Relaxed structures from a DFT study of a Si dangling bond (backed by two Si and one Ge, a model of the Pb1 centre) near the interface of SiO2 on Si0.5Ge0.5(001) strained to Si

They can include metastable forms and reference structures, such as a clean host or a free molecule. Learned potentials proposed many of the starting structures, and made any amorphous part.

A reaction's end (FGe44H6O69Si89, net moment 1 μB), relaxed in r2SCAN:
209
Lattice="10.8886 0 0 0 10.8886 0 0.5626 0.159 30.5215" pbc="T T T"
O 2.859 8.157 0.135
O 8.371 2.665 0.252
Si 4.394 4.138 0.633
Si 1.688 7.081 0.586
Si 3.932 9.319 0.622
Si 1.312 1.238 0.704
Si 9.135 9.098 0.747
Si 7.279 1.536 0.761
Si 9.438 3.782 0.839
Si 7.496 7.347 0.76
Si 2.796 5.391 1.866
Ge 5.616 8.229 1.941
Ge 5.716 2.792 2.05
Si 8.305 5.494 1.997
Ge 0.135 8.227 1.963
Si 2.807 10.877 1.999
Si 8.276 10.818 2.116
Ge 0.101 2.634 2.172
Ge 4.2 6.764 3.304
Ge 4.212 1.385 3.36
Si 1.528 4.083 3.394
Ge 9.707 6.79 3.429
Si 1.486 9.553 3.427
Si 7.014 4.157 3.473
Si 6.874 9.552 3.483
Ge 9.616 1.265 3.556
Si 2.872 8.176 4.74
Si 2.883 2.766 4.788
Ge 5.551 5.435 4.83
Si 8.302 8.192 4.794
Si 8.317 2.764 4.854
Ge 0.167 5.396 4.851
Ge 0.142 10.81 4.928
Ge 5.527 10.897 4.871
Ge 1.543 1.385 6.225
Ge 6.958 1.396 6.247
Si 4.189 4.086 6.236
Ge 1.565 6.819 6.213
Ge 6.969 6.825 6.222
Si 4.151 9.511 6.219
Si 9.659 4.068 6.258
Si 9.607 9.487 6.271
Si 2.866 5.426 7.642
Si 8.296 5.41 7.619
Ge 0.146 8.172 7.641
Ge 5.574 8.216 7.634
Si 2.835 10.856 7.626
Si 8.286 10.869 7.643
Ge 0.155 2.748 7.668
Ge 5.581 2.776 7.656
Ge 4.176 1.362 9.014
Ge 9.646 6.77 9.03
Si 1.506 9.533 9.047
Ge 9.629 1.353 9.067
Si 1.543 4.089 9.056
Si 6.979 4.098 9.059
Ge 4.201 6.812 9.061
Si 6.946 9.552 9.053
Si 2.883 2.751 10.445
Si 8.3 8.175 10.394
Ge 5.549 10.898 10.446
Si 8.3 2.759 10.473
Ge 5.6 5.422 10.474
Ge 11.031 5.393 10.457
Si 2.852 8.217 10.451
Ge 11.021 10.85 10.478
Si 9.594 9.489 11.818
Ge 1.558 1.366 11.857
Ge 6.904 1.409 11.877
Si 4.213 4.078 11.868
Si 9.661 4.072 11.881
Ge 1.535 6.796 11.85
Ge 7.007 6.82 11.866
Si 4.167 9.581 11.856
Ge 10.963 8.141 13.221
Ge 5.585 8.252 13.194
Si 8.212 10.81 13.172
Ge 11.063 2.735 13.268
Si 2.901 5.423 13.254
Si 8.343 5.421 13.285
Si 2.866 10.9 13.325
Ge 5.548 2.799 13.377
Ge 9.602 1.248 14.503
Ge 4.269 6.856 14.616
Si 1.466 9.467 14.573
Si 1.583 4.081 14.658
Si 7.016 4.149 14.732
Si 6.912 9.54 14.67
Ge 4.162 1.403 14.841
Ge 9.643 6.791 14.755
Si 10.934 10.741 15.88
Si 8.368 2.669 15.967
Si 2.814 8.175 15.967
Ge 11.122 5.405 16.102
Ge 5.821 5.715 16.103
Si 8.262 8.233 16.08
Si 3.004 3.012 16.233
Ge 5.619 10.885 16.177
O 1.025 0.945 16.608
Si 10.021 3.666 17.245
Si 7.321 1.155 17.418
Si 4.252 4.605 17.352
Si 1.85 6.585 17.394
Si 4 9.589 17.371
Si 9.443 9.741 17.369
Si 0.753 2.069 17.75
O 2.245 2.726 17.717
Ge 6.971 7.147 17.775
O 3.092 5.643 17.909
O 8.426 10.926 17.914
H 3.082 10.54 18.062
O 5.066 3.986 18.62
O 6.806 1.975 18.733
O 1.14 7.214 18.716
O 10.006 8.948 18.696
Si 5.371 8.527 18.894
O 0.36 1.246 19.088
Si 6.37 3.398 19.37
O 7.638 4.422 19.369
Si 10.662 7.661 19.447
O 9.638 6.394 19.475
Si 8.062 5.982 19.642
O 5.99 9.819 19.727
O 4.774 7.517 20.051
Si 10.943 1.229 20.662
O 5.886 3.141 20.877
O 11.082 8.138 20.935
O 9.353 1.172 21.009
O 4.698 0.804 21.227
O 7.685 6.334 21.189
Si 5.669 10.405 21.208
O 0.639 2.628 21.251
O 0.734 10.781 21.279
O 3.278 2.945 21.451
H 10.175 3.706 21.57
Si 4.752 2.349 21.704
Si 4.578 7.682 21.656
F 9.486 4.295 21.807
O 1.633 4.952 21.923
Si 10.961 9.428 21.899
O 7.059 10.884 21.858
O 3.054 7.272 22.009
O 4.923 9.225 22.039
Si 8.614 0.238 22.127
Si 1.848 3.341 22.088
O 9.378 9.699 22.132
O 5.541 6.722 22.515
Si 7.032 6.116 22.663
Si 2.358 6.074 22.841
O 6.953 4.569 23.14
O 5.207 2.526 23.25
O 0.804 9.15 23.3
O 8.776 0.939 23.563
O 1.638 2.789 23.584
O 3.507 5.246 23.626
O 7.778 6.957 23.834
O 1.365 6.681 23.952
Si 6.205 3.495 24.094
H 2.06 3.218 24.337
Si 0.693 8.052 24.478
O 10.054 7.741 24.81
O 7.219 2.552 24.923
Si 8.105 1.202 25.002
O 5.341 4.324 25.188
Si 3.938 5.109 25.168
Si 8.603 7.206 25.201
O 7.196 10.8 25.42
O 2.748 4.204 25.814
O 1.409 8.616 25.793
O 4.06 6.56 25.851
O 9.326 1.437 26.035
O 8.72 5.803 26.021
O 7.951 8.353 26.156
O 5.438 8.831 26.209
Si 6.888 9.549 26.414
H 2.852 10.606 26.397
O 0.778 2.672 26.669
Si 4.561 7.662 26.93
Si 2.169 9.436 26.958
Si 2.052 3.556 27.122
Si 10.171 2.23 27.153
O 9.382 3.611 27.497
Si 8.989 5.189 27.496
O 3.272 8.397 27.581
O 3.152 2.618 27.838
O 5.313 4.169 27.928
O 6.929 10.167 27.92
O 5.444 6.85 28.03
O 1.647 4.766 28.101
O 1.102 9.944 28.068
O 5.415 1.462 28.248
O 10.212 6.038 28.175
O 10.364 1.182 28.382
O 7.632 5.356 28.353
Si 4.6 2.83 28.522
Si 6.046 5.459 28.608
Si 6.177 0.232 28.992
Si 0.597 5.537 29.054
Si 11.028 10.758 29.081
O 9.913 9.743 29.689
O 1.415 6.73 29.777
O 5.105 10.219 29.813
H 7.758 7.279 29.85
O 7.263 0.908 29.974
O 4.444 3.128 30.109
O 10.908 4.481 30.121
H 2.44 2.292 30.218
O 5.765 5.389 30.211
O 0.956 0.323 30.397

A reaction's end (FGe44H6O69Si89, net moment 1 μB), relaxed in r2SCAN:
209
Lattice="10.8886 0 0 0 10.8886 0 0.5626 0.159 30.5215" pbc="T T T"
O 2.867 8.152 0.136
O 8.381 2.66 0.249
Si 4.396 4.142 0.624
Si 1.696 7.076 0.587
Si 3.938 9.314 0.623
Si 1.314 1.231 0.704
Si 7.496 7.341 0.75
Si 9.135 9.096 0.736
Si 7.284 1.536 0.758
Si 9.45 3.774 0.837
Si 2.8 5.387 1.867
Ge 5.619 8.22 1.94
Ge 5.716 2.79 2.04
Si 8.307 5.487 1.985
Ge 0.135 8.222 1.954
Si 2.807 10.868 1.998
Si 8.277 10.812 2.111
Ge 0.105 2.624 2.176
Ge 4.203 6.756 3.305
Ge 4.212 1.381 3.352
Si 1.53 4.076 3.393
Ge 9.704 6.785 3.418
Si 1.484 9.541 3.424
Si 7.016 4.15 3.464
Si 6.875 9.546 3.48
Ge 9.617 1.254 3.556
Si 2.868 8.163 4.739
Si 2.883 2.756 4.785
Si 8.313 2.753 4.849
Ge 0.159 5.389 4.841
Ge 5.552 5.421 4.827
Si 8.3 8.183 4.789
Ge 0.141 10.796 4.926
Ge 5.522 10.889 4.864
Ge 1.545 1.371 6.219
Ge 6.953 1.384 6.243
Si 4.189 4.073 6.235
Si 9.654 4.06 6.25
Ge 1.553 6.805 6.209
Ge 6.967 6.815 6.217
Si 4.145 9.501 6.213
Si 9.604 9.474 6.269
Si 2.852 5.407 7.633
Si 8.291 5.399 7.615
Ge 5.566 8.202 7.625
Ge 11.027 8.16 7.643
Si 2.832 10.842 7.626
Si 8.277 10.853 7.638
Ge 0.15 2.732 7.652
Ge 5.574 2.758 7.658
Ge 4.176 1.337 9.022
Si 1.543 4.054 9.049
Ge 4.175 6.807 9.042
Ge 9.638 6.755 9.031
Si 1.496 9.526 9.048
Si 6.936 9.535 9.049
Ge 9.621 1.344 9.051
Si 6.97 4.09 9.056
Ge 5.557 5.405 10.447
Ge 11.035 5.367 10.437
Si 8.279 8.155 10.394
Si 2.87 2.709 10.454
Si 8.295 2.745 10.461
Si 2.846 8.214 10.453
Ge 11.004 10.845 10.471
Ge 5.549 10.873 10.46
Ge 1.538 6.766 11.828
Ge 6.945 6.806 11.839
Si 9.574 9.487 11.804
Ge 1.55 1.323 11.883
Ge 6.916 1.394 11.876
Si 4.203 4.045 11.859
Si 9.667 4.051 11.861
Si 4.159 9.567 11.882
Si 2.91 5.404 13.242
Si 8.283 5.38 13.203
Ge 10.946 8.114 13.164
Ge 5.566 8.236 13.231
Si 8.216 10.806 13.194
Ge 11.066 2.728 13.275
Ge 5.545 2.771 13.367
Si 2.854 10.859 13.379
Ge 9.633 1.226 14.528
Ge 4.279 6.794 14.649
Ge 9.502 6.833 14.622
Si 1.46 9.342 14.583
Si 1.566 4.117 14.662
Si 7.036 4.105 14.711
Si 6.874 9.574 14.696
Ge 4.145 1.436 14.867
Ge 10.921 5.403 15.936
Si 10.982 10.681 15.86
Si 8.337 2.605 15.977
Si 2.735 7.982 16.02
Ge 5.911 5.687 16.099
Si 8.252 8.264 16.061
Ge 5.548 10.878 16.238
Si 3.029 3.106 16.253
O 1.191 0.796 16.561
Si 10.12 3.527 17.157
Si 4.383 4.619 17.413
Si 3.926 9.485 17.367
Si 9.493 9.719 17.356
Si 7.324 1.099 17.472
H 1.338 5.093 17.633
Si 0.87 1.941 17.661
O 2.336 2.644 17.717
Si 2.034 6.423 17.688
Ge 7.001 7.179 17.78
O 8.438 10.862 17.912
O 3.504 5.822 18.132
H 2.999 10.397 18.095
O 5.122 3.778 18.582
F 9.898 3.896 18.715
O 10.096 8.931 18.662
O 6.963 1.935 18.828
O 1.239 7.216 18.86
Si 5.364 8.526 18.895
O 11.233 1.21 19.005
Si 6.428 3.345 19.416
O 7.573 4.49 19.408
O 9.661 6.436 19.504
Si 10.713 7.676 19.491
Si 8.084 6.02 19.661
O 5.918 9.873 19.692
O 4.869 7.515 20.093
Si 10.973 1.284 20.599
O 5.934 3.117 20.922
O 9.389 1.25 20.988
O 11.062 8.186 20.984
O 0.758 2.65 21.1
O 7.782 6.317 21.244
Si 5.673 10.445 21.196
O 0.743 10.827 21.241
O 4.674 0.822 21.286
O 3.331 3.04 21.504
Si 4.645 7.699 21.688
Si 4.768 2.373 21.751
O 7.086 10.95 21.765
O 1.645 5.026 21.866
Si 10.967 9.506 21.91
Si 1.839 3.404 22.023
O 3.108 7.321 22.02
Si 8.626 0.328 22.093
O 5.01 9.238 22.063
O 9.389 9.792 22.158
O 5.587 6.711 22.542
Si 7.081 6.12 22.698
Si 2.369 6.121 22.813
O 7.038 4.565 23.172
O 5.242 2.547 23.294
O 0.811 9.234 23.316
O 8.714 1.048 23.53
O 1.545 2.875 23.52
O 3.491 5.277 23.62
O 1.36 6.739 23.905
O 7.815 6.976 23.862
Si 6.232 3.525 24.131
H 1.994 3.272 24.274
Si 0.716 8.109 24.468
O 10.083 7.792 24.833
Si 8.1 1.232 25.004
O 7.211 2.585 25.009
O 5.361 4.403 25.176
Si 3.932 5.142 25.157
Si 8.641 7.236 25.226
O 7.216 10.807 25.409
O 2.766 4.21 25.804
O 4.032 6.591 25.849
O 1.459 8.641 25.782
O 9.346 1.438 26.016
O 8.765 5.824 26.03
O 7.974 8.37 26.181
O 5.457 8.836 26.194
Si 6.901 9.562 26.41
H 2.868 10.646 26.42
O 0.789 2.674 26.648
Si 4.57 7.678 26.924
Si 2.193 9.462 26.962
Si 10.185 2.232 27.138
Si 2.06 3.561 27.104
O 9.398 3.613 27.489
Si 9.003 5.191 27.501
O 3.3 8.432 27.593
O 3.151 2.62 27.831
O 5.312 4.167 27.919
O 6.93 10.182 27.914
O 5.451 6.85 28.014
O 1.645 4.769 28.081
O 1.108 9.947 28.067
O 10.21 6.037 28.208
O 5.41 1.463 28.251
O 7.632 5.349 28.338
O 10.374 1.185 28.369
Si 4.596 2.833 28.517
Si 6.048 5.458 28.595
Si 6.178 0.236 28.992
Si 0.609 5.527 29.058
Si 11.029 10.761 29.075
O 9.911 9.745 29.68
O 1.433 6.719 29.777
H 7.752 7.277 29.841
O 5.113 10.218 29.816
O 7.267 0.913 29.969
O 4.438 3.135 30.103
O 10.938 4.462 30.127
H 2.445 2.284 30.218
O 5.766 5.391 30.199
O 0.949 0.323 30.397

A reaction's end (FGe44H6O69Si89, net moment 1 μB), relaxed in r2SCAN:
209
Lattice="10.8886 0 0 0 10.8886 0 0.5626 0.159 30.5215" pbc="T T T"
O 2.857 8.171 0.128
O 8.369 2.679 0.248
Si 4.407 4.145 0.633
Si 1.686 7.096 0.583
Si 3.932 9.33 0.619
Si 1.323 1.254 0.704
Si 9.142 9.113 0.746
Si 7.282 1.548 0.767
Si 9.436 3.795 0.835
Si 7.5 7.362 0.754
Si 2.797 5.4 1.855
Ge 5.617 8.24 1.935
Si 8.306 5.509 1.993
Ge 0.138 8.242 1.966
Si 2.813 10.892 1.999
Ge 5.723 2.805 2.058
Si 8.28 10.83 2.117
Ge 0.097 2.643 2.166
Ge 4.198 6.775 3.296
Ge 4.213 1.4 3.361
Si 1.526 4.094 3.385
Ge 9.707 6.804 3.426
Si 1.487 9.57 3.426
Si 7.017 4.176 3.474
Si 6.872 9.565 3.479
Ge 9.615 1.28 3.557
Si 2.871 8.189 4.734
Si 2.88 2.781 4.784
Ge 0.167 5.408 4.845
Ge 5.548 5.45 4.826
Si 8.299 8.206 4.79
Si 8.316 2.78 4.853
Ge 0.142 10.825 4.926
Ge 5.527 10.91 4.868
Ge 1.54 1.403 6.222
Ge 6.955 1.411 6.242
Si 4.185 4.102 6.231
Ge 1.562 6.834 6.206
Ge 6.964 6.841 6.218
Si 4.147 9.524 6.213
Si 9.657 4.084 6.253
Si 9.604 9.502 6.266
Ge 5.575 2.79 7.649
Si 2.861 5.442 7.636
Si 8.291 5.424 7.612
Ge 0.141 8.186 7.634
Ge 5.568 8.231 7.629
Si 2.831 10.87 7.62
Si 8.281 10.884 7.638
Ge 0.151 2.764 7.664
Ge 4.17 1.377 9.007
Si 1.536 4.108 9.049
Ge 9.64 6.784 9.022
Si 1.499 9.549 9.039
Si 6.939 9.569 9.046
Ge 9.622 1.369 9.06
Si 6.973 4.114 9.052
Ge 4.193 6.829 9.055
Si 2.873 2.766 10.434
Si 2.843 8.233 10.445
Si 8.292 8.19 10.383
Ge 5.541 10.913 10.44
Si 8.292 2.775 10.466
Ge 5.592 5.437 10.464
Ge 11.024 5.41 10.452
Ge 11.013 10.865 10.47
Ge 1.546 1.385 11.846
Ge 1.523 6.817 11.846
Si 9.583 9.504 11.808
Si 4.156 9.598 11.849
Ge 6.897 1.424 11.87
Si 4.201 4.094 11.855
Si 9.651 4.089 11.874
Ge 6.998 6.837 11.853
Si 2.889 5.437 13.242
Ge 10.95 8.165 13.217
Ge 5.576 8.266 13.181
Si 8.203 10.823 13.164
Ge 11.051 2.749 13.26
Si 8.333 5.443 13.273
Si 2.852 10.921 13.314
Ge 5.535 2.815 13.361
Ge 9.593 1.26 14.496
Si 1.567 4.102 14.647
Ge 4.256 6.872 14.6
Si 1.448 9.498 14.569
Si 7.003 4.165 14.71
Ge 9.633 6.809 14.748
Si 6.898 9.555 14.661
Ge 4.146 1.424 14.827
Si 8.348 2.684 15.943
Si 2.795 8.189 15.941
Si 10.915 10.762 15.893
Ge 11.102 5.415 16.093
Ge 5.802 5.718 16.084
Si 8.246 8.248 16.074
Si 2.988 3.032 16.221
Ge 5.596 10.899 16.161
O 0.987 0.957 16.649
Si 9.992 3.68 17.227
Si 4.226 4.632 17.345
Si 7.29 1.181 17.393
Si 1.823 6.61 17.372
Si 3.972 9.604 17.352
Si 9.408 9.766 17.37
O 2.244 2.732 17.7
Si 0.738 2.11 17.772
Ge 6.931 7.163 17.751
O 3.09 5.701 17.884
O 8.391 10.955 17.9
H 3.054 10.555 18.043
O 5.028 4.028 18.633
O 6.759 2 18.704
O 1.112 7.316 18.657
O 9.947 8.992 18.721
Si 5.333 8.532 18.873
O 11.236 1.324 19.129
Si 6.326 3.41 19.365
O 7.601 4.43 19.388
O 9.601 6.41 19.396
Si 10.622 7.68 19.407
F 0.921 4.596 19.485
Si 8.032 5.998 19.608
O 5.956 9.801 19.739
O 4.737 7.497 20.014
H 1.135 4.859 20.367
Si 10.925 1.192 20.694
O 5.849 3.122 20.872
O 11.027 8.062 20.93
O 9.327 1.1 21.011
O 7.772 6.302 21.204
Si 5.654 10.353 21.236
O 0.703 10.689 21.212
O 4.704 0.766 21.291
O 0.659 2.472 21.433
O 3.278 2.898 21.576
Si 4.56 7.622 21.621
Si 4.766 2.316 21.75
Si 10.945 9.364 21.884
O 7.051 10.792 21.895
O 1.603 4.864 21.975
O 3.041 7.181 21.98
O 4.898 9.156 22.042
Si 8.606 0.179 22.144
Si 1.833 3.229 22.215
O 9.375 9.645 22.185
O 5.541 6.637 22.438
Si 7.048 6.096 22.646
Si 2.359 6.016 22.861
O 7.039 4.54 23.121
O 5.284 2.504 23.275
O 0.832 9.089 23.267
O 8.768 0.923 23.561
O 3.514 5.198 23.637
O 1.662 2.785 23.746
O 7.725 6.96 23.841
O 1.371 6.634 23.966
Si 6.272 3.493 24.1
H 2.138 3.233 24.454
Si 0.689 8.017 24.462
O 10.04 7.705 24.751
Si 8.141 1.2 25.014
O 7.282 2.57 24.955
O 5.407 4.356 25.167
Si 3.986 5.108 25.175
Si 8.59 7.203 25.189
O 7.219 10.814 25.449
O 4.1 6.578 25.814
O 1.374 8.584 25.792
O 2.819 4.208 25.862
O 9.385 1.427 26.02
O 8.714 5.799 26.007
O 7.973 8.359 26.153
O 5.459 8.845 26.218
H 2.831 10.58 26.343
Si 6.911 9.555 26.429
O 0.805 2.702 26.688
Si 4.576 7.669 26.918
Si 2.157 9.419 26.934
Si 10.199 2.237 27.15
Si 2.085 3.567 27.155
O 9.382 3.606 27.479
Si 8.995 5.186 27.482
O 3.271 8.39 27.553
O 3.166 2.607 27.869
O 5.322 4.167 27.922
O 6.954 10.159 27.939
O 5.447 6.847 28.02
O 1.681 4.783 28.126
O 10.229 6.033 28.144
O 1.105 9.944 28.05
O 5.442 1.461 28.237
O 7.642 5.361 28.344
O 10.385 1.194 28.382
Si 4.625 2.824 28.528
Si 6.056 5.46 28.603
Si 6.191 0.232 28.998
Si 0.602 5.55 29.051
Si 11.047 10.765 29.075
O 9.929 9.758 29.69
O 1.4 6.755 29.777
H 7.763 7.294 29.844
O 5.104 10.227 29.806
O 7.267 0.912 29.984
O 4.483 3.119 30.115
O 10.9 4.496 30.111
H 2.451 2.328 30.235
O 5.775 5.394 30.204
O 0.996 0.329 30.376

A reaction's end (FGe44H6O69Si89, net moment 1 μB), relaxed in r2SCAN:
209
Lattice="10.8886 0 0 0 10.8886 0 0.5626 0.159 30.5215" pbc="T T T"
O 2.862 8.159 0.13
O 8.376 2.668 0.248
Si 4.394 4.147 0.625
Si 1.689 7.085 0.581
Si 3.935 9.321 0.617
Si 1.314 1.243 0.702
Si 9.137 9.105 0.739
Si 7.281 1.542 0.757
Si 9.443 3.784 0.835
Si 7.498 7.351 0.753
Si 2.796 5.395 1.864
Ge 5.618 8.231 1.937
Ge 5.718 2.8 2.042
Si 8.308 5.497 1.99
Ge 0.136 8.232 1.957
Si 2.809 10.879 1.994
Si 8.277 10.822 2.112
Ge 0.102 2.635 2.171
Ge 4.202 6.766 3.301
Ge 4.215 1.389 3.353
Si 1.53 4.085 3.392
Ge 9.709 6.793 3.423
Si 1.488 9.554 3.423
Si 7.017 4.161 3.468
Si 6.875 9.555 3.479
Ge 9.617 1.266 3.555
Si 2.873 8.177 4.738
Si 2.886 2.767 4.784
Ge 0.167 5.398 4.848
Ge 5.553 5.436 4.827
Si 8.303 8.194 4.789
Si 8.318 2.767 4.851
Ge 0.144 10.81 4.924
Ge 5.528 10.9 4.866
Ge 1.548 1.383 6.22
Ge 6.959 1.397 6.244
Si 4.191 4.086 6.233
Ge 1.565 6.819 6.21
Ge 6.971 6.827 6.219
Si 4.151 9.513 6.215
Si 9.66 4.07 6.256
Si 9.608 9.487 6.268
Si 2.865 5.425 7.638
Si 8.296 5.413 7.619
Ge 0.145 8.172 7.639
Ge 5.574 8.216 7.629
Si 2.838 10.856 7.627
Si 8.286 10.869 7.64
Ge 0.158 2.743 7.659
Ge 5.581 2.776 7.655
Ge 4.18 1.361 9.017
Si 1.543 4.082 9.049
Ge 9.645 6.773 9.032
Si 1.506 9.531 9.045
Ge 9.632 1.352 9.061
Si 6.978 4.101 9.059
Ge 4.201 6.811 9.055
Si 6.944 9.553 9.05
Si 2.884 2.75 10.445
Ge 11.028 5.382 10.448
Si 2.852 8.211 10.447
Si 8.294 8.178 10.396
Si 8.304 2.76 10.466
Ge 5.596 5.424 10.473
Ge 11.019 10.845 10.475
Ge 5.553 10.896 10.451
Ge 1.538 6.776 11.836
Si 9.591 9.489 11.823
Ge 1.556 1.361 11.851
Ge 6.921 1.409 11.875
Si 4.215 4.076 11.871
Si 9.655 4.072 11.882
Ge 7.001 6.822 11.868
Si 4.166 9.573 11.853
Ge 10.95 8.103 13.197
Ge 5.583 8.252 13.202
Si 8.227 10.823 13.19
Ge 11.065 2.736 13.26
Si 2.901 5.419 13.262
Si 8.332 5.421 13.287
Si 2.858 10.888 13.316
Ge 5.566 2.8 13.368
Ge 9.615 1.27 14.529
Si 1.447 9.43 14.533
Ge 4.264 6.857 14.628
Si 1.576 4.079 14.661
Si 7.009 4.161 14.749
Si 6.91 9.551 14.673
Ge 4.177 1.395 14.805
Ge 9.632 6.781 14.763
Si 10.94 10.702 15.854
Si 8.361 2.682 15.989
Si 2.793 8.174 15.963
Ge 11.105 5.384 16.112
Ge 5.811 5.723 16.132
Si 8.262 8.248 16.079
Si 3.038 2.997 16.191
Ge 5.607 10.891 16.18
O 1.161 0.79 16.571
Si 10.142 3.538 17.238
Si 7.304 1.17 17.427
Si 4.221 4.604 17.352
Si 1.822 6.587 17.39
Si 3.968 9.603 17.362
Si 9.437 9.763 17.369
Si 0.875 1.926 17.688
O 2.352 2.607 17.688
Ge 6.949 7.197 17.771
O 3.052 5.631 17.904
O 8.41 10.94 17.911
H 3.064 10.548 18.073
O 4.971 3.938 18.633
O 6.796 2.008 18.731
O 1.114 7.226 18.708
O 10.009 8.988 18.698
F 9.853 3.846 18.798
Si 5.341 8.558 18.883
O 0.373 1.185 19.033
Si 6.299 3.409 19.379
O 7.487 4.512 19.373
O 9.592 6.446 19.447
Si 10.642 7.686 19.443
Si 8.019 6.033 19.639
O 5.939 9.856 19.719
O 4.768 7.527 20.035
Si 10.948 1.235 20.617
O 5.86 3.123 20.892
O 11.057 8.141 20.938
O 9.355 1.172 20.969
O 0.693 2.601 21.166
O 7.767 6.316 21.234
Si 5.654 10.414 21.22
O 4.665 0.797 21.289
O 0.723 10.778 21.252
O 3.276 2.98 21.517
Si 4.582 7.671 21.644
Si 4.731 2.351 21.746
O 7.059 10.897 21.828
O 1.603 4.972 21.904
Si 10.952 9.442 21.894
O 3.056 7.273 22.001
O 4.953 9.202 22.048
Si 8.614 0.262 22.101
Si 1.796 3.352 22.063
O 9.372 9.72 22.147
O 5.543 6.675 22.467
Si 7.039 6.109 22.672
Si 2.348 6.075 22.824
O 7.008 4.551 23.138
O 5.228 2.528 23.28
O 0.802 9.16 23.293
O 8.75 0.99 23.531
O 1.539 2.826 23.568
O 3.495 5.246 23.612
O 1.363 6.689 23.942
O 7.73 6.965 23.863
H 9.991 4.081 23.984
Si 6.226 3.505 24.107
H 1.983 3.246 24.312
Si 0.683 8.057 24.464
O 10.039 7.734 24.771
Si 8.114 1.216 24.991
O 7.227 2.57 24.961
O 5.362 4.373 25.169
Si 3.939 5.124 25.151
Si 8.596 7.216 25.207
O 7.214 10.806 25.408
O 2.767 4.211 25.812
O 4.055 6.582 25.825
O 1.378 8.61 25.796
O 9.349 1.436 26.011
O 8.72 5.814 26.025
O 7.969 8.368 26.168
O 5.451 8.841 26.196
Si 6.898 9.562 26.408
H 2.83 10.607 26.36
O 0.785 2.684 26.657
Si 4.565 7.673 26.909
Si 2.16 9.439 26.941
Si 10.18 2.234 27.136
Si 2.06 3.565 27.113
O 9.382 3.61 27.485
Si 8.989 5.188 27.495
O 3.276 8.413 27.56
O 3.15 2.621 27.838
O 5.31 4.171 27.918
O 6.932 10.182 27.912
O 5.443 6.852 28.008
O 1.65 4.775 28.092
O 1.109 9.951 28.065
O 5.413 1.467 28.246
O 10.209 6.035 28.18
O 10.369 1.188 28.367
O 7.629 5.354 28.35
Si 4.598 2.835 28.517
Si 6.042 5.464 28.596
Si 6.179 0.238 28.989
Si 0.601 5.537 29.05
Si 11.031 10.766 29.073
O 9.915 9.751 29.683
O 1.416 6.733 29.774
H 7.757 7.282 29.845
O 5.11 10.221 29.809
O 7.264 0.915 29.971
O 4.446 3.135 30.104
O 10.92 4.478 30.119
H 2.445 2.301 30.221
O 5.756 5.401 30.199
O 0.955 0.334 30.39
